Calculated properties

- orthorhombic Al1 Y1 Zn2 in Amm2: PET-OMat-S (machine-learned potential) Voigt–Reuss–Hill shear modulus 46.32 GPa, Young's modulus (Voigt–Reuss–Hill average) 114.7 GPa, isotropic Poisson ratio (VRH) 0.238, polycrystalline longitudinal sound velocity 4.976 km/s, transverse elastic wave velocity in the polycrystal 2.919 km/s, θD from the mean sound velocity 362.1 K
- Ba3HfSnPbO9 in P3m1: PBEsol Voigt–Reuss–Hill shear modulus 86.70 GPa, Young's modulus (Voigt–Reuss–Hill average) 217.2 GPa, elastic stiffness constant C11 259.6 GPa, elastic stiffness constant C12 87.10 GPa, elastic stiffness constant C13 92.65 GPa
- Ga2B4N3P3 in C222: PET-OMAD-S (machine-learned potential) Voigt–Reuss–Hill shear modulus 99.83 GPa, Young's modulus (Voigt–Reuss–Hill average) 253.5 GPa, isotropic Poisson ratio (VRH) 0.269, Vickers hardness (empirical model) 15.07 GPa, polycrystalline longitudinal sound velocity 8.642 km/s, transverse elastic wave velocity in the polycrystal 4.855 km/s
- rhombohedral Al2 Ga2 P3 Sb1 in R3m: PBEsol Voigt–Reuss–Hill shear modulus 39.42 GPa, Young's modulus (Voigt–Reuss–Hill average) 100.1 GPa, elastic stiffness constant C11 127.3 GPa, elastic stiffness constant C12 45.64 GPa, elastic stiffness constant C13 38.77 GPa, elastic stiffness constant C33 150.2 GPa